First-principles data

According to r2SCAN, AuGe₂LaRh (P4/nmm) has an ε2 at 0.5 eV excluding the intraband (Drude) term of 46, an ε2 at 0.75 eV excluding the intraband (Drude) term of 37, an ε2 at 1 eV excluding the intraband (Drude) term of 30, an ε2 at 1.25 eV excluding the intraband (Drude) term of 23, an ε2 at 1.5 eV excluding the intraband (Drude) term of 15 and an ε2 at 2 eV excluding the intraband (Drude) term of 12. At the r2SCAN level, Pt₄Sc (Imma) shows an ε2 at 0.5 eV excluding the intraband (Drude) term of 65, an ε2 at 0.75 eV excluding the intraband (Drude) term of 64, an ε2 at 1 eV excluding the intraband (Drude) term of 50, an ε2 at 1.25 eV excluding the intraband (Drude) term of 40, an ε2 at 1.5 eV excluding the intraband (Drude) term of 36 and an ε2 at 2 eV excluding the intraband (Drude) term of 28. At the r2SCAN level, Al₃Pt₄Sr₂Zn (P4̄m2) shows an ε2 at 0.5 eV excluding the intraband (Drude) term of 62, an ε2 at 0.75 eV excluding the intraband (Drude) term of 54, an ε2 at 1 eV excluding the intraband (Drude) term of 37, an ε2 at 1.25 eV excluding the intraband (Drude) term of 26, an ε2 at 1.5 eV excluding the intraband (Drude) term of 19 and an ε2 at 2 eV excluding the intraband (Drude) term of 15. At the r2SCAN level, Co₂MnSc₂ (Immm) shows an ε2 at 0.5 eV excluding the intraband (Drude) term of 39, an ε2 at 0.75 eV excluding the intraband (Drude) term of 36, an ε2 at 1 eV excluding the intraband (Drude) term of 32, an ε2 at 1.25 eV excluding the intraband (Drude) term of 30, an ε2 at 1.5 eV excluding the intraband (Drude) term of 25 and an ε2 at 2 eV excluding the intraband (Drude) term of 23.